Simulation summary

Task: estimate the r2SCAN with HSE06's shift result for amorphous Si0.6Y0.4O1.8 (remark: a learned potential made the glass).
Answer: calculated Tauc gap 6.39 eV and refractive index at 633 nm 1.704

Q: What does r2SCAN with HSE06's shift give for amorphous Nb0.36Ta0.34Zr0.3O2.35 (remark: a learned potential made the glass)?
A: The calculated Tauc gap is 4.30 eV and the refractive index at 633 nm is 2.189.

Q: What does r2SCAN with HSE06's shift give for amorphous SiZrOx (Si:Zr = 87:13) (remark: a learned potential made the glass)?
A: The calculated Tauc gap is 6.05 eV and the refractive index at 633 nm is 1.527.

Q: What does r2SCAN with HSE06's shift give for amorphous B0.7Y0.16Si0.14O1.57 (remark: a learned potential made the glass)?
A: The calculated Tauc gap is 6.81 eV and the refractive index at 633 nm is 1.605.

Task: estimate the r2SCAN with HSE06's shift result for amorphous hafnium zirconium oxide (Hf0.61Zr0.39O2) (remark: a learned potential made the glass).
Answer: calculated Tauc gap 5.19 eV and refractive index at 633 nm 2.140

Q: What does r2SCAN with HSE06's shift give for amorphous Al0.42B0.42Si0.16O1.58 (remark: a learned potential made the glass)?
A: The calculated Tauc gap is 6.78 eV and the refractive index at 633 nm is 1.532.

Task: estimate the r2SCAN with HSE06's shift result for amorphous aluminum yttrium silicon boron oxynitride (Al0.47Y0.26Si0.14B0.13O0.92N0.433) (remark: a learned potential made the glass).
Answer: calculated Tauc gap 4.63 eV and refractive index at 633 nm 1.878

Q: What does r2SCAN with HSE06's shift give for amorphous Si72Ti12B8P8 oxide (remark: a learned potential made the glass)?
A: The calculated Tauc gap is 4.94 eV and the refractive index at 633 nm is 1.551.